hybrid DFT (HSE06) predicts that ErFeGa5 (P4/mmm, #123) has a theoretical band gap of 0.00 eV. hybrid DFT (HSE06) gives MgPb2SnTe3S (Pm, #6) a theoretical band gap of 0.88 eV. DFT (r2SCAN) gives NbRhCo4 (F-43m, #216) (moments aligned in the same direction) a theoretical band gap of 0.00 eV. DFT (r2SCAN) predicts that LiICl2 (P6_3/mmc, #194) (under 0.5 GPa) has a theoretical band gap of 0.96 eV.